DFT results

We ran r2SCAN+rVV10 on the reaction OH* + N2H4 → NHNH2* + H2O (surface group's replacement) on hydroxylated monoclinic HfO2(-111), with 2.3 terminal OH and 2.3 bridging OH per nm² (1.31 nm² cell) and found that its Hf–N interatomic distance for the new bond in the product structure is 2.18 Å.